Simulation summary

Ba2InO4 (space group #139), (100) face, 10.5 Å slab
functional: r²SCAN
mean distance to the nearest neighbour: 2.262 Å
distance between the film's outermost nuclei: 8.704 Å
shortest distance between two atoms: 2.098 Å

ZrAg4, (001) film, about 14 Å thick ({110} on the underlying cubic axes), with Cd for the outermost Ag
functional: PBEsol
mean distance to the nearest neighbour: 2.878 Å
height between the outermost atoms: 13.34 Å
distance from a replaced site to the nearest atom of the rest of the film: 2.900 Å

TiFe2Al5 (space group I4/mmm), (100) surface, 9.8 Å film
functional: r²SCAN
mean distance to the nearest neighbour: 2.578 Å
distance between the film's outermost nuclei: 7.883 Å
shortest distance between two atoms: 2.433 Å

MgZn2S2Se (space group Imm2), (010) surface, 11.8 Å film
functional: HSE06
mean distance to the nearest neighbour: 2.363 Å
distance between the film's outermost nuclei: 10.41 Å
shortest distance between two atoms: 2.282 Å

Co3PtNi2, (001) film, roughly 10 Å in thickness, outermost Co sites occupied by Cu
functional: PBEsol
mean distance to the nearest neighbour: 2.480 Å
height between the outermost atoms: 8.917 Å
distance from a replaced site to the nearest atom of the rest of the film: 2.539 Å

CoNi2Zn (space group P4/mmm), (110) surface, 7.1 Å film
functional: r²SCAN
mean distance to the nearest neighbour: 2.428 Å
distance between the film's outermost nuclei: 5.731 Å
shortest distance between two atoms: 2.405 Å

Cd4ZnTe5 (space group #82), (100) face, 5.1 Å slab
functional: HSE06
mean distance to the nearest neighbour: 2.689 Å
distance between the film's outermost nuclei: 4.150 Å
shortest distance between two atoms: 2.658 Å

SnGeBi2Se5 (space group #8), (010) face, 11.6 Å slab
functional: HSE06
mean distance to the nearest neighbour: 2.640 Å
distance between the film's outermost nuclei: 9.236 Å
shortest distance between two atoms: 2.519 Å

RuFe2Al3 (space group #123), (110) face, 8.2 Å slab
functional: PBEsol
mean distance to the nearest neighbour: 2.479 Å
distance between the film's outermost nuclei: 6.740 Å
shortest distance between two atoms: 2.438 Å

SrPt2ZnGe (space group #119), (100) face, 8.7 Å slab
functional: r²SCAN
mean distance to the nearest neighbour: 2.623 Å
distance between the film's outermost nuclei: 6.771 Å
shortest distance between two atoms: 2.424 Å

Ta4Ir (space group #87), (101) face, 9.0 Å slab
functional: r²SCAN
mean distance to the nearest neighbour: 2.661 Å
distance between the film's outermost nuclei: 8.016 Å
shortest distance between two atoms: 2.569 Å

Ir3Zn7 (space group #12), (110) face, 14.7 Å slab
functional: r²SCAN
mean distance to the nearest neighbour: 2.552 Å
distance between the film's outermost nuclei: 13.96 Å
shortest distance between two atoms: 2.417 Å

CaLaCuTe3 (space group #11), (010) face, 8.6 Å slab
functional: HSE06
mean distance to the nearest neighbour: 2.813 Å
distance between the film's outermost nuclei: 8.112 Å
shortest distance between two atoms: 2.524 Å

BaSr3Zn2 (space group #99), (110) face, 8.3 Å slab
functional: r²SCAN
mean distance to the nearest neighbour: 3.322 Å
distance between the film's outermost nuclei: 5.958 Å
shortest distance between two atoms: 3.194 Å

ScBr3 (space group #148), sheet, 4-layer
functional: r2SCAN+D3(BJ)
mean distance to the nearest neighbour: 2.646 Å
height between the outermost atoms: 21.80 Å
mean spacing of the layers: 6.252 Å

Mg3SeTe2 (space group Cc), (010) surface, 6.7 Å film
functional: HSE06
mean distance to the nearest neighbour: 2.592 Å
distance between the film's outermost nuclei: 4.961 Å
shortest distance between two atoms: 2.502 Å